Computed values

[r2SCAN+rVV10] β-Si₃N₄(0001) termination carrying 6.0 NH₂ + 6.0 NH per nm², surface N atom (bonded to 2 Si, and to Mg of the adsorbate; 1.5 Å below the adsorbate-free surface's top heavy atom) beside the adsorbed product of the step N-H* + MgCp2 → N-Mg(C5H5)* + CpH, 0.67 nm⁻² coverage (remark: the product may have lower forms): shortest N–Si bond length = 1.66 Å, d_max(N–Si) = 1.67 Å, N–Mg(ads) bond length = 2.00 Å